crystal	system	functional	remark	bond length I-Si [Å]	bond length I-Si (to the surface) [Å]	height above the adsorbate-free surface's top heavy atom [Å]
clean Si(100)-p(2×2) with buckled dimers	I atom (bonded to Si, and to Si of the surface) of intact adsorbed SiI4, θ = 0.85 nm⁻²	r2SCAN+rVV10	at best metastable, as a reacted form is lower	2.55	2.75	2.2